First-principles data

Q: What does ωB97M-V/C-PCM//B3LYP-D4 give for the aqueous cleavage of the Si-N bond of Si(CH3)(NH2)2-NHSiH3 (a cluster model of SiCN) by H2F3⁻ (3 further explicit waters, etchant at 1 mol/L, associative path) (remark: this method missed its lab check; in ωB97M-V/SMD it lies below a neighboring minimum, so is no barrier from that side)?
A: The Gibbs free energy change at 25 °C from the separated reactants to transition state 4 (H-transfer step) is -7.6 kJ/mol.

Task: estimate the LC-ωPBE-D3(BJ)/SMD//B3LYP-D4 result for the aqueous-phase reaction of F⁻ with SiF3-SiH(SiH3)2 (Si cluster model) that breaks the Si-Si bond (3 additional explicit H₂O, etchant at 1 mol L⁻¹, associative reaction path) (remark: this method missed its lab check; in ωB97M-V/SMD it lies below a neighboring minimum, so is no barrier from that side).
Answer: ΔG_TS4 relative to the sum of the isolated reactants (transfer of 2 H, T = 25 °C) 26.3 kJ/mol